When unstrained BeTe (zinc blende, F-43m) is measured, the smallest direct gap is 4.1 eV (300 K, optical reflection). According to PBEsol+D3(BJ), wurtzite BeTe (ε_biax = -0.75% in the (11-20) plane) has a computed smallest valence-to-conduction band gap at the same k-point of 2.785 eV.
At the r2SCAN+D3(BJ) level, C6Br4O6Ru2 in C2/m, No. 12 (at a pressure of 0.5 GPa) shows a volume of 18.6 Å^3/atom.
At the LDA level, K2NaCsI4 in P2/m, No. 10 shows a formation energy per atom of -1.69 eV atom⁻¹.
According to SevenNet-0 (machine-learned potential), AuCa2O2Br in R-3m, No. 166 has a stiffness matrix element C44 of 13.64 GPa, a Poisson's ratio (Hill) of 0.337, a longitudinal sound velocity vl (polycrystalline) of 4.055 km s⁻¹, an isotropic aggregate VS of 2.009 km s⁻¹ and a θD^el of 244.6 K.